At the r²SCAN level, the recoil ejection of O from the surface of Ru(0001), with a quarter layer of O in hcp hollows (2×2) (primary knock-on atom O in the topmost position, 3 O–Ru bonds to the slab, directed along the normal toward vacuum, 1.01 nm² cell, 0 K) shows a mean length of its O–Ru bonds with the surface prior to the kick of 2.00 Å, an initial Bader charge of the O recoil atom of -0.87 e and a pre-recoil average Bader net charge of the ruthenium atoms bonded to it of 0.22 e.